{"compound": "monoclinic zirconia", "system": "As atom occupying an O lattice site (As(O)), charge +2, spin 1/2, on the O site with 3 Zr at a mean 2.09 Å, about C1 symmetry, nucleus: Zr with 6 O at 2.05 to 2.21 Å and 1 As at 2.58 Å, 2.58 Å from the atom with the most spin", "method": "HSE", "remark": "this charge is never the stable one; the isotropic part lacks core polarization", "axial hyperfine parameter b of ⁹¹Zr (defined by A∥ = a + 2b) [MHz]": -5.59}